Simulation summary

We ran LDA (rigid bands) on H/Si6/CH3 at a sheet electron density of 1.55×10¹³ cm⁻² and found that its Stark-induced change in the band gap is -102 meV.